Q: What does DFT-r2SCAN give for GaRuCl5 in C2/c?
A: The density is 3.55 g/cm³, the energy above competing phases is 81 meV/atom and the cohesive energy is 3.17 eV/atom.